[the RPA on formation and cohesion (on r²SCAN's orbitals)] rock-salt TiN (space group Fm-3m): cohesive energy E_coh from ACFDT-RPA = 6.45 eV/atom [experimental value: cohesive energy 6.6 eV per atom (NaCl type)]
[the RPA on formation and cohesion (on r²SCAN's orbitals)] Ti2NbB4 (titanium niobium boride) (space group Imm2): cohesive energy E_coh from ACFDT-RPA = 6.44 eV/atom